* monoclinic Cu5Te2Se2 (C2/m): DFT-r2SCAN nearest neighbours (Cu–Se) 2.36 Å, nearest neighbours (Cu–Te) 2.58 Å
* NaTlI2 (R-3m): r²SCAN shifted to the HSE06 gap+SOC refractive index at 589 nm (across c) 2.27, refractive index at 589 nm (along c) 2.37